elementary step Al(CH3CH(CH2)CH3)2I* → Al(CH3CH(CH2)CH3)2* + I* over the Al–Sc-terminated (111) surface of Al3Sc by harmonic transition-state theory on RPBE//rev-vdW-DF2 => 300 °C reverse rate constant per site at unit coverages, log10(k/s⁻¹) 8.4, log10 of the reactive sticking coefficient at 300 °C -4.5
the reaction BH2Cl* → BHCl* + H* on Rh(211) by harmonic transition-state theory on r²SCAN+rVV10//rev-vdW-DF2 (remark: the same calculation in rev-vdW-DF2 missed its lab check on barriers; the slab's lower magnetic state isn't used) => 300 °C reverse rate constant per site at unit coverages, log10(k/s⁻¹) 8.6, log10 of the reactive sticking coefficient at 300 °C 0.0
chlorine-assisted abstraction NH3* + Cl* → NH2* + HCl* on Mo(110) precovered with 5.3 Cl per nm², 1.12 nm² cell by harmonic transition-state theory on RPBE//rev-vdW-DF2 (remark: an adsorbed state may be short-lived) => 300 °C reverse rate constant per site at unit coverages, log10(k/s⁻¹) 11.2
the reaction Ru(EtCp)(dmpd)* + O* → Ru(cyclo[C(CHCH3)CHCHCHCH])(dmpd)* + OH* on Ru(10-11), dmpd: 2,4-dimethylpentadienyl by harmonic transition-state theory on r²SCAN+rVV10//rev-vdW-DF2 (remark: the same calculation in rev-vdW-DF2 missed its lab check on barriers; close to its periodic image, so may depend on the cell's size) => 300 °C reverse rate constant per site at unit coverages, log10(k/s⁻¹) -24.3